Within r2SCAN, Cd$_3$Al$_2$Si$_3$O$_{12}$ garnet (temp. 600 K) is found to have a lattice thermal conductivity in 100 nm grains of 2.7 W/(m K), an isochoric heat capacity of 3.56 MJ/(m³ K), a heat capacity weighted anharmonic linewidth percent of frequency of 3.5 and a cubic forces at classical thermal displacements percent of harmonic of 18.
Ba$_3$Ta$_6$Si$_4$O$_{26}$ [P$\bar{6}$2m] (temp. 300 K) was studied in r2SCAN, where its lattice thermal conductivity in 100 nm grains equals 2.3 W/(m K) and its heat capacity weighted anharmonic linewidth percent of frequency equals 2.8.
Cs3VO(CO3)(O2)2 [Cm] (at 300 K) was studied in r2SCAN, where its lattice thermal conductivity in 100 nm grains equals 0.49 W/(m K) and its heat capacity weighted anharmonic linewidth percent of frequency equals 5.3.
Zn$_4$P$_6$N$_{12}$Te [I$\bar{4}$3m] (temp. 600 K) was studied in r2SCAN, where its lattice thermal conductivity in 100 nm grains equals 4.4 W/(m K).